{"compound": "MoSi₂(11-22)", "space_group": "P6₂22", "method": "r2SCAN", "E_surf [J/m^2]": 2.30}
{"compound": "Sr₄Ga₁₀Ge₁₃(100)", "space_group": "I-43m", "method": "r2SCAN", "E_surf [J/m^2]": 0.82}
{"compound": "NbZn2", "space_group": "P63/mmc", "system": "(10-13) surface", "method": "r2SCAN", "E_surf [J/m^2]": 2.09}
{"compound": "Ti3Ru3AsP2", "space_group": "P-6", "system": "(20-21) surface", "method": "r2SCAN+rVV10", "E_surf [J/m^2]": 2.04}